Simulation summary

- gaseous germanium tetrachloride (GeCl4), Ge atom (bonded to 4 Cl), isolated molecule: r2SCAN+rVV10 bond length Ge-Cl 2.11 Å